{"formula": "MgSn2O5", "sg": "Cmcm", "case": "(001) surface, 5.1 Å film", "xc": "PBE+D3(BJ)", "remark": "doubtful: it includes the strain energy of another functional's geometry", "surface energy γ [J/m²]": 2.0}
{"formula": "AlBP₂", "sg": "No. 8", "case": "(010)-oriented surface, 8.3 Å film", "xc": "r2SCAN", "remark": "doubtful: it includes the strain energy of another functional's geometry", "surface energy γ [J/m²]": 0.8}
{"formula": "Rh2CdSn", "sg": "Fm-3m", "case": "(110) surface, 9.0 Å film", "xc": "PBE", "remark": "doubtful: it includes the strain energy of another functional's geometry", "surface energy γ [J/m²]": 0.9}
{"formula": "CaC2-type BaO₂", "case": "(110)-oriented surface, 10.7 Å film", "xc": "r2SCAN", "surface energy γ [J/m²]": 0.5}
{"formula": "fcc Ru", "case": "(001)-oriented surface, 20.7 Å film", "xc": "PBEsol", "surface energy γ [J/m²]": 3.5}
{"formula": "MoNbCN", "sg": "No. 186", "case": "(112̄0)-oriented surface, 7.3 Å film", "xc": "PBE", "surface energy γ [J/m²]": 2.9}
{"formula": "NaLiSe", "sg": "F-43m", "case": "(110) surface, 9.2 Å film", "xc": "SCAN", "remark": "doubtful: it includes the strain energy of another functional's geometry", "surface energy γ [J/m²]": 0.4}
{"formula": "GeNiSi", "sg": "No. 216", "case": "(110)-oriented surface, 7.8 Å film", "xc": "PBEsol", "surface energy γ [J/m²]": 1.1}
{"formula": "ordered Cd₀.₅Zn₀.₅Te", "sg": "No. 156", "case": "(112̄0)-oriented surface, 4.4 Å film", "xc": "r2SCAN", "surface energy γ [J/m²]": 0.2}
{"formula": "NiPdCoMn", "sg": "No. 25", "case": "(110)-oriented surface, 4.2 Å film", "xc": "PBEsol", "surface energy γ [J/m²]": 2.0}
{"formula": "SnRh₂V", "sg": "No. 139", "case": "(100)-oriented surface, 8.0 Å film", "xc": "r2SCAN", "remark": "doubtful: it includes the strain energy of another functional's geometry", "surface energy γ [J/m²]": 1.9}
{"formula": "Ni₂PtFe", "sg": "No. 187", "case": "(112̄0)-oriented surface, 5.3 Å film", "xc": "SevenNet-l3i5 (machine-learned potential)", "surface energy γ [J/m²]": 1.9}
{"formula": "Fe₂YSi₂", "sg": "No. 139", "case": "(100)-oriented surface, 5.9 Å film", "xc": "revPBE", "remark": "doubtful: it includes the strain energy of another functional's geometry", "surface energy γ [J/m²]": 2.2}
{"formula": "ZnSnO3", "sg": "C2/m", "case": "(100) surface, 12.6 Å film", "xc": "PBE", "surface energy γ [J/m²]": 0.6}
{"formula": "TaAs", "sg": "No. 109", "case": "(110)-oriented surface, 7.3 Å film", "xc": "PBE", "surface energy γ [J/m²]": 1.9}
{"formula": "Al2GaP2As", "sg": "Imm2", "case": "(010) surface, 11.7 Å film", "xc": "PBE", "surface energy γ [J/m²]": 0.9}
{"formula": "AlYO3", "sg": "P3m1", "case": "(11-20) surface, 6.6 Å film", "xc": "PBEsol", "surface energy γ [J/m²]": 0.3}
{"formula": "AlIn₂P₃", "sg": "No. 119", "case": "(100)-oriented surface, 8.1 Å film", "xc": "PW91", "remark": "doubtful: it includes the strain energy of another functional's geometry", "surface energy γ [J/m²]": 0.7}
{"formula": "TaTiSiGe", "sg": "No. 31", "case": "(100)-oriented surface, 3.5 Å film", "xc": "revPBE", "remark": "doubtful: it includes the strain energy of another functional's geometry", "surface energy γ [J/m²]": 1.6}
{"formula": "Co", "sg": "Fm-3m", "case": "(001) surface, 12.1 Å film", "xc": "rev-vdW-DF2", "remark": "doubtful: it includes the strain energy of another functional's geometry", "surface energy γ [J/m²]": 2.9, "measured": "Co (Fm-3m): mean surface energy 1.95 J/m² (solid at melting point)"}
{"formula": "anatase TiO₂", "sg": "No. 141", "case": "(110)-oriented surface, 6.7 Å film", "xc": "BLYP", "remark": "doubtful: it includes the strain energy of another functional's geometry", "surface energy γ [J/m²]": 1.1, "measured": "TiO2 (anatase, I41/amd): mean surface energy 0.7 J/m²"}
{"formula": "H₄NF", "sg": "No. 186", "case": "(101̄0)-oriented surface, 7.5 Å film", "xc": "PW91", "remark": "doubtful: it includes the strain energy of another functional's geometry", "surface energy γ [J/m²]": 0.2}
{"formula": "RbAu", "sg": "Pm-3m", "case": "(110) surface, 11.9 Å film", "xc": "vdW-DF-C09", "surface energy γ [J/m²]": 0.4}
{"formula": "NiPdSi₂", "sg": "No. 31", "case": "(010)-oriented surface, 16.1 Å film", "xc": "r2SCAN", "surface energy γ [J/m²]": 1.8}
{"formula": "α-VSr₂O₄", "case": "(001)-oriented surface, 12.6 Å film", "xc": "r2SCAN+rVV10", "remark": "doubtful: it includes the strain energy of another functional's geometry", "surface energy γ [J/m²]": 0.9}
{"formula": "ordered Si₀.₅Ge₀.₅O₂", "sg": "No. 65", "case": "(100)-oriented surface, 12.3 Å film", "xc": "revPBE", "remark": "doubtful: it includes the strain energy of another functional's geometry", "surface energy γ [J/m²]": 0.9}
{"formula": "chalcopyrite CdGeP₂", "case": "(110)-oriented surface, 4.0 Å film", "xc": "SevenNet-l3i5 (machine-learned potential)", "surface energy γ [J/m²]": 0.5}
{"formula": "ScNaCs₂F₆", "sg": "No. 225", "case": "(110)-oriented surface, 6.1 Å film", "xc": "rSCAN", "remark": "doubtful: it includes the strain energy of another functional's geometry", "surface energy γ [J/m²]": 0.4}
{"formula": "Li₄NH", "sg": "No. 88", "case": "(001)-oriented surface, 4.9 Å film", "xc": "PBE+D4", "surface energy γ [J/m²]": 0.9}
{"formula": "NiCoGeSi", "sg": "No. 26", "case": "(010)-oriented surface, 17.5 Å film", "xc": "PBEsol", "surface energy γ [J/m²]": 2.2}
{"formula": "MnP", "sg": "Pnma", "case": "(100) surface, 5.2 Å film", "xc": "LDA", "remark": "doubtful", "surface energy γ [J/m²]": 3.1}
{"formula": "SnHfO₄", "sg": "No. 65", "case": "(010)-oriented surface, 13.8 Å film", "xc": "PET-OMat-S (machine-learned potential)", "surface energy γ [J/m²]": 1.1}